Task: estimate the PBEsol ΔSCF on r2SCAN+rVV10 geometries result for a Cl atom (bonded to Ta, and to Si of the surface; one of 2 alike) of intact adsorbed TaCl5 on p(2×2) asymmetric-dimer reconstruction of clean Si(100) (surface coverage 0.85 nm⁻²) (remark: its lab check passed, but had no case like this; partly dissociated, with a bond stretched by over 18%; at best metastable, as a reacted form is lower).
Answer: Cl 2p3/2 binding energy (referenced to the vacuum level of the adsorbate-free surface, calibrated to one measured line) 204.36 eV

Task: estimate the r2SCAN ΔSCF on r2SCAN+rVV10 geometries result for a Cl atom (in ClHSi; bonded to Si) of the adsorbed product of the step O-H* + O-SiHCl2* → (O)2SiHCl* + HCl (earlier: SiHCl3 binds at O-H and loses Cl as HCl) on OH-terminated amorphous SiO2 (4.1 OH nm⁻²) (surface coverage 0.69 nm⁻²) (remark: its lab check passed, but had no case like this; one small patch, and a learned potential made the glass; the surface is metastable, as it has a lower form; the product may have lower forms).
Answer: Cl 2p3/2 binding energy (referenced to the vacuum level of the adsorbate-free surface, calibrated to one measured line) 205.98 eV